{"formula": "Hf3Ga3Al4Tl2", "sg": "F222", "xc": "GGA-PBEsol", "N(E) within ~0.4 eV of E_F [states/eV per atom]": 0.294, "enthalpy of mixing ΔH_mix from the I4/mmm end members HfGaAl₂ and HfGaTl₂ [meV per atom]": 9.851}
{"formula": "trigonal C₂N₅V₃W₄", "sg": "#156", "case": "Si(C) defect (site 1 of 2), with 16.7% silicon", "xc": "r²SCAN+SOC", "N(E) within ~0.4 eV of E_F [states/eV per atom]": 0.298}
{"formula": "tetragonal Au₉PdPt₂", "sg": "#123", "xc": "r²SCAN+SOC", "N(E) within ~0.4 eV of E_F [states/eV per atom]": 0.414}
{"formula": "rhombohedral GaRh₄Sc₃", "sg": "#166", "case": "Ga(Sc)⁰ defect (14-fold site), 32-atom supercell", "xc": "r²SCAN+SOC", "N(E) within ~0.4 eV of E_F [states/eV per atom]": 0.336}
{"formula": "tetragonal As₃La₂Ni₄Sb", "sg": "#115", "case": "Pb(Sb) defect, 1/4 substitution", "xc": "r²SCAN+SOC", "N(E) within ~0.4 eV of E_F [states/eV per atom]": 0.539}
{"formula": "orthorhombic BaCu₄Se₃", "sg": "#63", "xc": "GGA-PBEsol", "N(E) within ~0.4 eV of E_F [states/eV per atom]": 0.084}
{"formula": "HfTi9Ge6", "sg": "P312", "case": "neutral Hf-on-Ti antisite (site 1 of 4), 32-atom cell", "xc": "optB86b-vdW", "N(E) within ~0.4 eV of E_F [states/eV per atom]": 0.759}
{"formula": "TaMo10", "sg": "C2/m", "xc": "HSE", "N(E) within ~0.4 eV of E_F [states/eV per atom]": 0.413}
{"formula": "monoclinic Ag₅Ca₆Ir", "sg": "#12", "case": "Pd(Ag) defect (next to 8 Ca), 1/15 substitution", "xc": "HISS", "N(E) within ~0.4 eV of E_F [states/eV per atom]": 0.403}
{"formula": "Ca2Ir4ZnGa3", "sg": "P-4m2", "xc": "r²SCAN+D3(BJ)", "N(E) within ~0.4 eV of E_F [states/eV per atom]": 0.358}
{"formula": "tetragonal Ca₅In", "sg": "#123", "xc": "GGA-PBEsol", "N(E) within ~0.4 eV of E_F [states/eV per atom]": 0.988}
{"formula": "orthorhombic MoRu₅", "sg": "#38", "xc": "GGA-PBEsol", "N(E) within ~0.4 eV of E_F [states/eV per atom]": 0.857}
{"formula": "Y3Rh3In2", "sg": "P63/mcm", "xc": "r²SCAN+D3(BJ)", "N(E) within ~0.4 eV of E_F [states/eV per atom]": 0.610}
{"formula": "monoclinic AgBaTe₃V", "sg": "#11", "xc": "WC", "N(E) within ~0.4 eV of E_F [states/eV per atom]": 0.579, "spin polarization near the Fermi level [%]": 83.43, "max. atomic spin moment m_s [μB]": 2.032}
{"formula": "tetragonal PdPtSn₄", "sg": "#123", "case": "Cu(Pt) defect, 1/4 substitution", "xc": "HSEsol", "N(E) within ~0.4 eV of E_F [states/eV per atom]": 0.296}
{"formula": "hexagonal AlC₃Zr₄", "sg": "#194", "case": "v(C)⁰ defect (site 1 of 2), 48-atom supercell", "xc": "HSE", "N(E) within ~0.4 eV of E_F [states/eV per atom]": 0.235}